Calculated properties

* GeSi3 in P-4m2, substitutional As impurity at the Ge site (As(Ge)), alloy with ordered site occupancies: DD-RSH-CAM (remark: a less sure level; may be too deep; this method missed its lab check) (+/0) donor level above the valence band 0.72 eV, donor ionization energy (+/0) 0.17 eV
* excess Cd atom in non-crystalline Al2O3, cell average, taking the minimum-energy configuration from each cell: HSE06 on r2SCAN geometries (remark: not checked against measurements; a learned potential made the glass) (2+/0) transition level above the valence band 3.49 eV
* β-Ga2O3, substitutional W impurity at the Ga site (W(Ga)), 6-fold O-coordinated Ga site, mean distance 2.00 Å, total magnetic moment 0 μB for q = +3 and 1 μB for q = +2: DD-r2SCAN (3+/2+) triple donor level above the valence band 2.48 eV, (3+/2+) triple donor level below the conduction band 3.06 eV
* excess Cu atom in non-crystalline La2Si2O7, cell average, taking the minimum-energy configuration from each cell: DD-PBE0 on r2SCAN geometries (remark: not checked against measurements; a learned potential made the glass) (2+/+) double donor level above the valence band 3.38 eV, (+/-) transition level above the valence band 5.18 eV
* wurtzite CdS, Al interstitial (Al(i)): DD-RSH-CAM + a hydrogenic model with r2SCAN's band mass (remark: a lower state may be missing; the guest may have taken a host atom's site; this method missed its lab check) (+/0) donor level above the valence band 2.78 eV, donor ionization energy (+/0) 0.03 eV
* TiZrPb2O6 in R3m, W interstitial (W(i)): r2SCAN with HSE06 band edges (remark: a lower state may be missing; spin-orbit coupling matters here, and is left out; less sure for a partly filled d or f shell; an unsure finite-size correction; the host's gap is unsure) (6+/4+) transition level above the valence band 2.17 eV, (6+/4+) transition level below the conduction band 1.71 eV
* interstitial O in amorphous In-Zn oxide (In:Zn = 1:1), at a site where it rests at charge 0 as a peroxide ion, with O bonded to Zn at 2.12 Å, In at 2.19 Å, and O bonded to In at 2.25 Å, In at 2.34 Å, In at 2.55 Å: DFT-r2SCAN (remark: a learned potential made the glass; not checked against measurements, and a related check on crystals missed; one site in one model; includes a lasting rearrangement of the glass) (0/2-) transition level above the valence band 0.71 eV
* 3C-SiC, substitutional Ba impurity at the C site (Ba(C)): DFT-HSE06 (4+/3+) transition level above the valence band 0.82 eV, (4+/3+) transition level below the conduction band 1.41 eV, (3+/2+) triple donor level above the valence band 1.09 eV, (3+/2+) triple donor level below the conduction band 1.14 eV
* monoclinic HfO2 in P21/c, substitutional Ba impurity at the Hf site (Ba(Hf)), total spin moment of 0 μB in the 0 charge state and 1 μB in the -1 charge state: DFT-r2SCAN (remark: one charge is never the lowest (negative U); this method missed its lab check) acceptor ionization energy (0/-) 0.70 eV, (0/-) acceptor level below the conduction band 3.89 eV
* β-Si3N4 in P63/m, H interstitial (H(i)), total magnetization (μB): 1 for q = 0, 0 for q = -1, metastable minimum for q = -1: DD-r2SCAN (remark: one charge is never the lowest (negative U)) acceptor ionization energy (0/-) 3.49 eV, (0/-) acceptor level below the conduction band 3.46 eV
* wurtzite ZnO in P63mc, interstitial P: HSE06 + a hydrogenic model with r2SCAN's band mass (remark: a lower state may be missing; a less sure level; the host's gap may be too narrow; this method missed its lab check) (+/0) donor level above the valence band 2.51 eV, donor ionization energy (+/0) 0.03 eV
* ferroelectric TaLiO3 in R3c, P interstitial (P(i)): r2SCAN with HSE06 band edges (remark: a lower state may be missing; the host's gap is unsure) (3+/-) transition level above the valence band 4.21 eV, (3+/-) transition level below the conduction band 1.23 eV, (-/3-) transition level above the valence band 4.60 eV, (-/3-) transition level below the conduction band 0.84 eV